Simulation summary

formula  symmetry  case  method  remark  result
MnGaSn  I4mm  biaxial ε_∥ = +1.5%, (001) plane  DFT-PBEsol  -  magnetic moment 0.00 μB/atom
VAl2F4  I4/mmm  -  hybrid DFT (HSE06)  -  elastic constant C11 157.4 GPa; elastic constant C12 36.84 GPa; elastic constant C13 15.03 GPa; elastic constant C33 139.0 GPa; elastic constant C44 19.15 GPa; largest spin moment on one atom 1.902 μB
CdLa2SiO6  R-3  in the MgLa2SiO6 lattice  DFT-PBEsol  -  lowest optical phonon at the zone centre (negative if imaginary) -56.98 cm⁻¹; mean electronic relative permittivity 4.936; long-wavelength refractive index (mean over directions) 2.222; birefringence (extraordinary less ordinary index) -0.066
Ge5SSe3Te  R3m  -0.5% biaxial strain in the (0001) plane  DFT-PBEsol  doubtful: it relaxed to a cell whose proportions differ from the given one's by over 8%  volume 22.1 Å³/atom
Mg3ZnO4  Pm-3m  +2% (001) biaxial strain, out-of-plane dimension fixed  DFT (LDA)  -  energy relative to the unstrained cell 9.684 meV/atom; mean in-plane stress, positive in tension 7.810 GPa
CaMn2Si2N  I4/mmm  -  DFT-PBEsol  not the ground state  volume 13.8 Å³/atom
Hf2NbGe  P4/mmm  -  DFT (r2SCAN)  -  resistivity at 300 K 36.0 μΩ cm
Zn3CoN  P4/mmm  +2% uniaxial strain along [001]  DFT (r2SCAN)  -  mean transverse strain -0.657 %
CsNaSeF6  P312  +1% biaxial strain in the (0001) plane  PET-MAD-S 1.6 (machine-learned potential)  -  energy relative to the unstrained cell 0.486 meV/atom; mean in-plane stress, positive in tension 0.382 GPa
NbTe2Br2  P-1  in the NbSe2Br2 lattice  rVV10  -  lowest optical phonon at the zone centre (negative if imaginary) 64.58 cm⁻¹
Mg2ZrTiN4  P2/m  -  DFT (LDA)  doubtful  electron effective mass 0.38 m_e
AgCu2AsO4  Pmn21  -  MACE-MPA-0 (machine-learned potential)  without LO-TO splitting  highest zone-center phonon 717 cm-1
InGaAsP  R3m  -  hybrid DFT (HSE06)  -  volume 24.6 Å³/atom
MgZnSi  F-43m  -  hybrid DFT (HSE06)  -  lowest optical phonon at the zone centre (negative if imaginary) 239.9 cm⁻¹
CuIn3P2Te2  P-4m2  -  PET-OMat-S+D3(BJ) (machine-learned potential)  -  elastic constant C44 32.54 GPa; Poisson's ratio (Hill average) 0.320; longitudinal speed of sound in a polycrystal 3.985 km/s; transverse speed of sound in a polycrystal 2.051 km/s; elastic Debye temperature 226.3 K
YRu2Ga2C  P4/mmm  -  PET-OMat-S (machine-learned potential)  -  lowest optical phonon at the zone centre (negative if imaginary) 82.18 cm⁻¹